- GaSe, neutral Se vacancy in a sheet, under -0.8% of biaxial strain in its plane, 36-atom cell, Ga-rich: DFT-LDA (remark: doubtful: it includes the strain energy of another functional's geometry) formation energy 1.74 eV
- Hf3InN4 [Pm-3m], neutral N vacancy (next to 6 Hf), 32-atom cell, from the pure elements: r2SCAN meta-GGA (remark: doubtful) formation energy 3.23 eV